Calculations on a surface Rh atom (bonded to 9 Rh, and to N of the adsorbate; 0.3 Å above the adsorbate-free surface's top heavy atom; one of 2 alike) beside intact adsorbed Ta(NMe2)5 on bare Rh(111) surface (coverage 1.01 × 10¹⁴ cm⁻²) with r2SCAN ΔSCF on r2SCAN+rVV10 geometries (remark: its lab check passed, but had no case like this; at best metastable, as a reacted form is lower) yield a Rh 3d5/2 core-level binding energy relative to E$_F$ (calibrated against one experimental peak) of 307.07 eV, a rhodium 3d5/2 core-electron binding energy shift (ΔCEBE) from the same level in the substrate of -0.15 eV, an initial-state contribution to the Rh 3d5/2 core-level shift relative to the substrate peak of -0.32 eV and a screening component of the substrate-referenced rhodium 3d5/2 binding-energy shift of 0.17 eV.